DFT results

orthorhombic CH$_{2}$BN (No. 25) | DD-RSH-CAM | calculated E$_{g}$^dir − E$_{g}$ (DD-RSH-CAM): 0.05 eV